DFT results

With PET-OMAD-S (machine-learned potential), we obtain for HfTi3C2N2 [I4/mmm, #139] (remark: without LO-TO splitting) an ω_max(Γ) of 723 1/cm.

Calculations on SnGeO4 [Cmmm, #65] with HSEsol (remark: without LO-TO splitting) yield an ω_max(Γ) of 839 1/cm.

With MACE-MPA-0 (machine-learned potential), we obtain for In4NAs3 [P3m1, #156] (6 GPa) (remark: without LO-TO splitting) an ω_max(Γ) of 528 1/cm.

With DFT (PBEsol), we obtain for AgTaCl6 [R-3, #148] (+0.75% biaxial strain parallel to (0001)) (remark: without LO-TO splitting) an ω_max(Γ) of 372 1/cm.

With r2SCAN meta-GGA, we obtain for Ba2ZrPbO6 [Fm-3m, #225] (remark: without LO-TO splitting) an ω_max(Γ) of 750 1/cm.

Calculations on Cu2CdHfSe2Te2 [Fmm2, #42] with DFT (PBEsol) (remark: without LO-TO splitting) yield an ω_max(Γ) of 229 1/cm.

With DFT (PBEsol), we obtain for Mg2Cd5STe6 [R3m, #160] (-1.2% biaxial strain parallel to (0001)) (remark: without LO-TO splitting) an ω_max(Γ) of 357 1/cm.

With DFT (PBEsol), we obtain for Fe2Sb2O7 [C2/m, #12] (remark: not the ground state; without LO-TO splitting) an ω_max(Γ) of 803 1/cm.